First-principles data

compound  space group  system  functional  volume [Å³/atom]
TiSiC2  R3m  -  PET-OMat-S (machine-learned potential)  11.9
TaWB2  C2  -  r²SCAN+SOC  10.7
In3BN4  P-43m  under 6 GPa  PET-OMat-S (machine-learned potential)  12.4
Sr2SeS2  C2/m  -  DFT-r2SCAN  27.3